DFT results

Within r²SCAN+rVV10, ZrO2 (polar orthorhombic, No. 29) doped with Sr and W on 3.12% and 3.12% of the cation sites respectively (zero stress, single Zr30SrWO64 SQS, single domain, axis 1 ∥ long axis, axis 3 ∥ P (fluorite reference)) (remark: not checked against measurements) is found to have an elastic constant C11 of 332 GPa, an elastic constant C22 of 369 GPa, an elastic constant C33 of 352 GPa, an elastic constant C23 of 121 GPa, an elastic constant C13 of 97 GPa and an elastic constant C12 of 130 GPa.
w-AlN:Y with Y at 16.7% of cation sites ((0001) film, equibiaxial strain 0%, one SQS realization (Al40Y8N48), single polarization domain) was studied in r²SCAN+rVV10 (remark: not checked against measurements), where its elastic constant C11 equals 317 GPa, its elastic constant C12 equals 140 GPa, its elastic constant C13 equals 119 GPa, its elastic constant C33 equals 291 GPa and its elastic constant C44 equals 96 GPa.
Within DFT (PBEsol), magnesium- and hafnium-codoped wurtzite AlN, with 16.7% and 16.7% of cation sites occupied, respectively ((0001) film, equibiaxial strain +1%, one SQS realization (Al32Mg8Hf8N48), single polarization domain) (remark: not checked against measurements) is found to have an elastic constant C11 of 283 GPa, an elastic constant C12 of 129 GPa, an elastic constant C13 of 119 GPa, an elastic constant C33 of 182 GPa and an elastic constant C44 of 98 GPa.
Within r2SCAN meta-GGA, vacancy-compensated Mg-doped Pca2₁ ZrO2, Mg on 3.12% of cation sites and vacancies on 1.56% of O sites ((001) film, +2% biaxial strain, Zr31MgO63 SQS cell, single domain, axis 1 = long axis, axis 3 ∥ P (fluorite reference)) (remark: not checked against measurements) is found to have an elastic constant C11 of 208 GPa, an elastic constant C22 of 345 GPa, an elastic constant C33 of 345 GPa, an elastic constant C23 of 105 GPa, an elastic constant C13 of 59 GPa and an elastic constant C12 of 56 GPa.
strontium- and titanium-codoped wurtzite AlN, with 12.5% and 12.5% of cation sites occupied, respectively (0 GPa, Al36Sr6Ti6N48 quasirandom supercell, single configuration, one polar domain) was studied in DFT (PBEsol) (remark: not checked against measurements), where its elastic constant C11 equals 272 GPa, its elastic constant C12 equals 128 GPa, its elastic constant C13 equals 106 GPa, its elastic constant C33 equals 259 GPa and its elastic constant C44 equals 78 GPa.
Within r²SCAN+rVV10, the polar o-phase of HfO2 (Pca2_1) with Sn substituting 3.12% of the cations and 1.56% of the O sites left vacant without charge compensation (zero stress, single Hf31SnO63 SQS, single domain, axis 1 ∥ long axis, axis 3 ∥ P (fluorite reference)) (remark: not checked against measurements) is found to have an elastic constant C11 of 388 GPa, an elastic constant C22 of 392 GPa, an elastic constant C33 of 390 GPa, an elastic constant C23 of 126 GPa, an elastic constant C13 of 109 GPa and an elastic constant C12 of 143 GPa.
Within HSE06 hybrid DFT, Pca2_1 ZrO2:(Gd,Ti) with 12.5% Gd and 6.25% Ti on the cation sublattice and 3.12% charge-compensating V_O on the O sublattice (zero stress, single Zr26Gd4Ti2O62 SQS, single domain, axis 1 ∥ long axis, axis 3 ∥ P (fluorite reference)) (remark: not checked against measurements; the polar phase is strongly distorted) is found to have an elastic constant C11 of 333 GPa, an elastic constant C22 of 381 GPa, an elastic constant C33 of 382 GPa, an elastic constant C23 of 125 GPa, an elastic constant C13 of 101 GPa and an elastic constant C12 of 130 GPa.
Within HSE06 hybrid DFT, polar orthorhombic (Pca21) Hf0.5Zr0.5O2 with Ga on 18.8% of the cation sites and compensating vacancies on 4.69% of the O sites (stress-free, one quasi-random Hf13Zr13Ga6O61 cell, single domain, axis 1 the long one and 3 along the polarization as counted from fluorite) (remark: not checked against measurements) is found to have an elastic constant C11 of 255 GPa, an elastic constant C22 of 342 GPa, an elastic constant C33 of 321 GPa, an elastic constant C23 of 110 GPa, an elastic constant C13 of 67 GPa and an elastic constant C12 of 109 GPa.
Within DFT-LDA, Pca2_1 HfO2:(La,Si) with 6.25% La and 3.12% Si on the cation sublattice and 1.56% charge-compensating V_O on the O sublattice (zero stress, single Hf29La2SiO63 SQS, single domain, axis 1 ∥ long axis, axis 3 ∥ P (fluorite reference)) (remark: not checked against measurements; a more distorted form of the stress-free polar phase is lower) is found to have an elastic constant C11 of 363 GPa, an elastic constant C22 of 385 GPa, an elastic constant C33 of 382 GPa, an elastic constant C23 of 142 GPa, an elastic constant C13 of 136 GPa and an elastic constant C12 of 156 GPa.
polar orthorhombic (Pca21) ZrO2 with S on 3.12% of the anion sites (cell and ions relaxed to zero stress, Zr32O62S2 cell, single-domain state, 1 along the long axis, 3 along P measured from the fluorite phase) was studied in DFT (PBEsol) (remark: not checked against measurements), where its elastic constant C11 equals 356 GPa, its elastic constant C22 equals 341 GPa, its elastic constant C33 equals 326 GPa, its elastic constant C23 equals 121 GPa, its elastic constant C13 equals 108 GPa and its elastic constant C12 equals 154 GPa.
Within r²SCAN+rVV10, the polar Pca2₁ phase of Hf0.5Zr0.5O2 with 6.25 cat.% Ti ((001) film, -2% biaxial strain, Hf15Zr15Ti2O64 SQS cell, single domain, axis 1 = long axis, axis 3 ∥ P (fluorite reference)) (remark: not checked against measurements) is found to have an elastic constant C11 of 457 GPa, an elastic constant C22 of 407 GPa, an elastic constant C33 of 417 GPa, an elastic constant C23 of 150 GPa, an elastic constant C13 of 136 GPa and an elastic constant C12 of 197 GPa.
Within DFT (PBEsol), vacancy-compensated Al-doped Pca2₁ HfO2, Al on 18.8% of cation sites and vacancies on 4.69% of O sites (zero stress, single Hf26Al6O61 SQS, single domain, axis 1 ∥ long axis, axis 3 ∥ P (fluorite reference)) (remark: not checked against measurements; the polar phase is strongly distorted) is found to have an elastic constant C11 of 256 GPa, an elastic constant C22 of 353 GPa, an elastic constant C33 of 327 GPa, an elastic constant C23 of 119 GPa, an elastic constant C13 of 64 GPa and an elastic constant C12 of 106 GPa.
ZrO2 (polar orthorhombic, No. 29) doped with Y and Nb on 3.12% and 3.12% of the cation sites respectively (zero stress, single Zr30YNbO64 SQS, single domain, axis 1 ∥ long axis, axis 3 ∥ P (fluorite reference)) was studied in DFT (PBEsol) (remark: not checked against measurements), where its elastic constant C11 equals 355 GPa, its elastic constant C22 equals 371 GPa, its elastic constant C33 equals 358 GPa, its elastic constant C23 equals 124 GPa, its elastic constant C13 equals 109 GPa and its elastic constant C12 equals 141 GPa.
wurtzite GaN doped with Zn on 18.8% of cation sites and charge-compensated by vacancies on 6.25% of the N sites (0 GPa, Ga39Zn9N45 quasirandom supercell, single configuration, one polar domain) was studied in DFT (PBEsol) (remark: not checked against measurements; the gap is narrow, which makes responses unsure), where its elastic constant C11 equals 274 GPa, its elastic constant C12 equals 109 GPa, its elastic constant C13 equals 86 GPa, its elastic constant C33 equals 299 GPa and its elastic constant C44 equals 69 GPa.
Within DFT (PBEsol), wurtzite AlN with Sc on 16.7% of the cation sites, with the dopants filling whole columns along c (stress-free, Al40Sc8N48 cell, single domain) is found to have an elastic constant C11 of 331 GPa, an elastic constant C12 of 146 GPa, an elastic constant C13 of 121 GPa, an elastic constant C33 of 272 GPa and an elastic constant C44 of 103 GPa.
Within DFT-LDA, Pca2_1 HfO2:(La,Gd) with 3.12% La and 3.12% Gd on the cation sublattice and 1.56% charge-compensating V_O on the O sublattice (zero stress, single Hf30LaGdO63 SQS, single domain, axis 1 ∥ long axis, axis 3 ∥ P (fluorite reference)) (remark: not checked against measurements) is found to have an elastic constant C11 of 403 GPa, an elastic constant C22 of 382 GPa, an elastic constant C33 of 375 GPa, an elastic constant C23 of 128 GPa, an elastic constant C13 of 129 GPa and an elastic constant C12 of 161 GPa.